Calculations on Ni_i in CeB2C2 in P4/mbm, #127 with DFT-r2SCAN yield a binding energy Eb of one inserted Ni atom of -0.64 eV, a relaxation volume of one Ni interstitial of 3.6 Å3 and a net spin moment change of the simulation cell after inserting one nickel atom of 0.00 μB.